Task: estimate the r2SCAN result for Ru₄Al₃P (space group Pmmm, no. 47).
Answer: enthalpy of formation -0.7 eV atom⁻¹

Task: estimate the r2SCAN result for La₂Pt₃ZnP₄ (space group P4̄m2, no. 115).
Answer: enthalpy of formation -1.1 eV atom⁻¹

Q: What does r2SCAN give for Ti₃TaPd₂ (space group P4/mmm, no. 123)?
A: The enthalpy of formation is -0.4 eV atom⁻¹.

Task: estimate the r2SCAN result for Zr₄InC₂ (space group R3̄m, no. 166).
Answer: enthalpy of formation -0.8 eV atom⁻¹

Task: estimate the r2SCAN result for Sr₂Rh₂Cd (space group Immm, no. 71).
Answer: enthalpy of formation -0.3 eV atom⁻¹

Task: estimate the r²SCAN+U result for Ba₂V(BO₃)₂ (space group C2/m, no. 12).
Answer: enthalpy of formation -2.9 eV atom⁻¹

Q: What does r2SCAN give for Fe₇Ir (space group I4/mmm, no. 139)?
A: The enthalpy of formation is -0.1 eV atom⁻¹.

Task: estimate the r2SCAN result for Rh₂AuGe (space group P4/mmm, no. 123).
Answer: enthalpy of formation -0.3 eV atom⁻¹

Task: estimate the r²SCAN+rVV10 result for CsHgAsSe₃ (space group P2₁/c, no. 14).
Answer: enthalpy of formation -0.6 eV atom⁻¹

Task: estimate the r2SCAN result for Cm₃NbO₇ (space group Cmcm, no. 63).
Answer: enthalpy of formation -3.4 eV atom⁻¹

Q: What does r²SCAN+U+rVV10 give for CsHoMnCl6 (space group P312)?
A: The enthalpy of formation is -2.2 eV atom⁻¹.

Task: estimate the r2SCAN result for Mg₂Co₅GaSi₂ (space group P4/mbm, no. 127).
Answer: enthalpy of formation -0.2 eV atom⁻¹

Task: estimate the r²SCAN+rVV10 result for Ba3Pd2As2 (space group Immm).
Answer: enthalpy of formation -1.0 eV atom⁻¹

Q: What does r²SCAN+rVV10 give for C₁₁H₁₂Cl₃NO₃ (space group P1̄, no. 2)?
A: The enthalpy of formation is -0.3 eV atom⁻¹.

Q: What does r2SCAN give for Ti₃MoMn (space group Cmcm, no. 63)?
A: The enthalpy of formation is -0.1 eV atom⁻¹.

Q: What does r2SCAN give for Th3B2N3 (space group Cmmm)?
A: The enthalpy of formation is -1.4 eV atom⁻¹.